First-principles data

Task: estimate the HSE06 hybrid DFT result for RuRh2Pt (space group I-4m2) (+1.5% uniaxial strain along [001]).
Answer: average volume per atom 13.9 Å³ per atom

Q: What does optB88-vdW give for Hg3Sb2AsP3 (space group Cm)?
A: The theoretical electronic band gap is 0.00 eV.

Q: What does optB86b-vdW give for SnZr2 (space group I4/mcm)?
A: The theoretical electronic band gap is 0.00 eV.

Task: estimate the GGA-PBEsol result for Al3PSb2 (space group P3m1).
Answer: average volume per atom 26.2 Å³ per atom

Q: What does GGA-PBEsol give for ZnMgO2 (space group I4_1/amd) ([001] axis strained uniaxially by -1.6%)?
A: The average volume per atom is 9.5 Å³ per atom.

Q: What does mBEEF give for AlIn4AgTe8 (space group P-42m) (remark: doubtful: it includes the strain energy of another functional's geometry)?
A: The enthalpy of formation is -0.42 eV/atom.

Task: estimate the PET-OMat-S (machine-learned potential) result for ZnRh3Ag2 (space group P4/mmm) (with the lattice vectors of Ag2Cu3Zn).
Answer: minimum optical phonon frequency ω_min at the Γ point (imaginary modes negative) 97.80 1/cm

Task: estimate the GAM result for α-ThSi2-type lanthanum disilicide (remark: doubtful: it relaxed to a cell whose proportions differ from the given one's by over 8%).
Answer: near-Fermi-level density of states (DOS, window half-width ≈ 0.2 eV) 0.598 states/eV per atom

Q: What does r²SCAN+D4 give for Cd2Mg2SSe3 (space group P3m1) ((11-20) biaxial strain, ε = -1%)?
A: The mean high-frequency relative permittivity is 5.003 and the directionally averaged long-wavelength refractive index is 2.237.

Q: What does r2SCAN meta-GGA give for BiTaNa2O6 (space group R3) ((0001) biaxial strain, ε = +0.8%)?
A: The lattice parameter a is 5.616 Å, the unit-cell parameter c is 13.71 Å, the ρ_calc is 7.073 g/cm³, the mean NN distance is 2.066 Å, the shortest Bi–neighbor distance in the first coordination shell is 2.091 Å and the maximum distance from Bi to its first-shell neighbors is 2.092 Å.

Task: estimate the optPBE-vdW result for LaInRb2S4 (space group P2/m).
Answer: electron effective mass 0.25 m_0

Task: estimate the GGA-PBEsol result for Mg8Te7O (space group P3m1).
Answer: electron effective mass 0.18 m_0

Task: estimate the r2SCAN meta-GGA result for Cd3SnSe4 (space group I-42m) (remark: without LO-TO splitting).
Answer: top zone-centre optical mode 174 1/cm

Q: What does ωB97X give for yttrium oxyselenide (Y2O2Se) (space group P-3m1) ([11-20] axis strained uniaxially by -3%)?
A: The theoretical minimum vertical band gap is 7.723 eV.

Q: What does HSE06 hybrid DFT give for PtZrSi2 (space group R-3m)?
A: The minimum optical phonon frequency ω_min at the Γ point (imaginary modes negative) is 133.5 1/cm.

Q: What does r2SCAN meta-GGA give for Au2Ag3 (space group I4/mmm) (at 3 GPa)?
A: The lattice parameter a is 3.392 Å, the unit-cell parameter c is 14.88 Å, the ρ_calc is 13.91 g/cm³, the mean NN distance is 2.822 Å and the average distance from the Ag site to its first coordination shell is 2.966 Å.